| Crystal | System | Method | Remark | Nuclear quadrupole coupling constant C_Q of ¹⁷O [MHz] |
|---|---|---|---|---|
| amorphous InGaZnO4 quenched at 270 K/ps | O atom (bonded to 3 In and 1 Ga; 3.41 Å from the defect) at an O vacancy (charge +2; the missing O was bonded to 2 In and 1 Ga; nearest metals In at 2.6 Å, In at 2.6 Å, Zn at 2.8 Å, In at 2.9 Å and Ga at 3.1 Å) | LAK on r²SCAN geometries | such values missed their lab check; a learned potential made the glass | 1.76 |